First-principles data

Calculations on LiCeZnAs2 [P3m1, no. 156] with DFT-HSE06 yield a theoretical minimum direct band gap of 1.30 eV.

Calculations on TiTaVO6 [P42nm] with r2SCAN+U yield a me* (∥ ab) of 6.8 m₀ and a me* along c of 4.1 m₀.

Calculations on CeNiSi [I41md] with DFT-r2SCAN yield an atomic volume of 18.9 Å³ per atom.

Calculations on DyNi2B2 [C2/c, no. 15] with DFT-r2SCAN yield an incompressibility of 175 GPa.

With r2SCAN+rVV10, we obtain for C6H10FNO4 [P-1, no. 2] a conduction-band effective mass of 6.80 m₀.

Calculations on CaLa2PtAl3Ge2 [Amm2, no. 38] with DFT-r2SCAN yield an ε2^inter(3 eV) of 16 and an ε2^inter(5 eV) of 8.0.

Calculations on BaSrPt [C2/m, no. 12] with r2SCAN+rVV10 yield a mean atoms-in-molecules (AIM) charge on Ba of 0.96 e, a mean atoms-in-molecules (AIM) charge on Sr of 0.89 e and a mean atoms-in-molecules (AIM) charge on Pt of -1.85 e.

With r2SCAN+rVV10, we obtain for ordered Cs0.5K0.5ZnSb [P-3m1, no. 164] an energy offset between the first and second valence bands of 0.00 eV.

Calculations on Rb3LiTh2S6 [C2/m] with r2SCAN+rVV10 yield an atomic volume of 28.5 Å³ per atom.

Calculations on CsMn4O8 [C2/m] with r2SCAN+U yield a hole band mass in a direction inclined at 11° to [100] of 1.8 m₀, a b-axis hole mass mh,b of 1.8 m₀ and a m* of holes at 11° from the normal to (001) of 17 m₀.

With DFT-r2SCAN, we obtain for Mg2Ni3Ir [P63/mmc, no. 194] a mean Bader basin volume V_Bader of Mg of 5.5 Å3, a mean Bader basin volume V_Bader of Ni of 15.1 Å3 and a mean Bader basin volume V_Bader of Ir of 24.8 Å3.

Calculations on Er2Ni2In [P4/mbm, no. 127] with DFT-r2SCAN yield a width of the hyperbolic region of 0.00 eV and an average imaginary part of the interband relative permittivity (800–2500 nm) of 43.

Calculations on Mn3GeC [Cmcm, no. 63] with DFT-r2SCAN yield a largest sphere-integrated spin magnetic moment of 2.78 Bohr magnetons and a ΔE (lowest non-altermagnetic order minus lowest altermagnetic order) of -71 meV per magnetic atom.

Calculations on Ir4Pt [Immm, no. 71] with DFT-r2SCAN yield an ε2^inter(3 eV) of 17 and an ε2^inter(5 eV) of 5.7.

With DFT-r2SCAN, we obtain for ScRu3Sn2 [P-3m1, no. 164] a product of resistivity and electron mean free path along the least favourable axis of 52.7 ×10⁻¹⁶ Ω m².

Calculations on NaCeMgCl6 [P-31c, no. 163] with r2SCAN+U shifted to the HSE06 gap yield a direct optical absorption onset E_onset at 1 μm⁻¹ of 6.22 eV, a theoretical onset–gap separation (E_onset − E_gap) of 1.37 eV, a direct optical absorption onset E_onset at 10 μm⁻¹ of 7.70 eV, a direct absorption coefficient at 589 nm of 0.00 per μm and a maximum theoretical PV efficiency for a 0.5-micrometer-thick absorber (direct absorption only) of 0.0 %.

With DFT-r2SCAN, we obtain for ZnHfN2 [R-3m] a conduction-band effective mass of 0.60 m₀.

With r2SCAN+U shifted to the HSE06 gap, we obtain for SrV2O(PO4)2 [Pnma, no. 62] a theoretical onset–gap separation (E_onset − E_gap) of 0.84 eV, a direct optical absorption onset E_onset at 10 μm⁻¹ of 4.63 eV, a direct absorption coefficient at 589 nm of 0.00 per μm and a maximum theoretical PV efficiency for a 0.5-micrometer-thick absorber (direct absorption only) of 6.8 %.

Calculations on YAuOTe [P4/nmm, no. 129] with DFT-HSE06 yield a theoretical VBM–CBM gap of 1.40 eV.

Calculations on Y2CoNi [P21/m, no. 11] with DFT-r2SCAN yield a principal component of the electric field gradient at the cobalt site of 1.89 ×10²¹ V/m², an asymmetry parameter η of the Co EFG tensor of 0.33, a magnitude of the Co quadrupole coupling constant of 19.2 MHz, a position of the highest-frequency peak in the cobalt NQR spectrum of 4.07 MHz, a principal component of the electric field gradient at the nickel site of 1.39 ×10²¹ V/m² and an asymmetry parameter η of the Ni EFG tensor of 0.84.

With r2SCAN + SOC, we obtain for ordered Rb0.375K0.625Br [R-3m, no. 166] a SOC-induced valence-band spin splitting of 0.00 meV, an α (VB spin splitting) of 0.00 eV Å, a spin-orbit-induced spin splitting in the conduction band of 0.00 meV and a k-linear conduction-band spin-splitting coefficient of 0.00 eV Å.

Calculations on Cs2Gd4Cu4S9 [C2/m, no. 12] with DFT-HSE06 yield a theoretical VBM–CBM gap of 1.68 eV.

Calculations on Ba2ScMoO6 [P42/mnm, no. 136] with r2SCAN+U yield a conduction-band effective mass of 0.82 m₀.

Calculations on Cu4MnS5 [I-4] with DFT-r2SCAN yield a volume scaling exponent of the magnetic moment of 1.29 and a bulk modulus (K) of 79.9 GPa.